compound	case	method	remark	Mo-Cl separation at the saddle point for the dissociating bond [angstrom]	transition-state imaginary-mode wavenumber with immobile slab atoms, sign dropped [cm^-1]	net Bader charge on the adsorbate in the activated complex [e]	zero-point energy correction to the forward activation energy [eV]
reaction MoCp2Cl2* → MoCp2Cl* + Cl* on Mo(110) precovered with 11.4 Si per nm²	A = 1.75 nm²	rev-vdW-DF2	-	3.17	46	-0.29	-0.03
MoO2Cl2* → MoO2Cl* + Cl* on Mo3Si(110), Si-terminated, 3.7 N(CH3)2 nm⁻² precoverage	A = 1.35 nm²	rev-vdW-DF2	the layer rearranges into a higher form than its reference, and a lower one may exist; the search may have missed a lower arrangement of the layer	3.46	98	-2.82	-0.02